Simulation summary

Formula & Space group & Case & Method & Remark & Harmonic mean of the directional hole effective masses [m0] \\
\hline
mercury zinc tin sulfide (HgZnSnS4) & I-4, tetragonal & - & GGA-PBEsol & - & 0.345 \\
NaLiTaNbO6 & R3, rhombohedral & biaxially strained by -2.4% in the (0001) plane & GGA-PBE & doubtful & 2.496 \\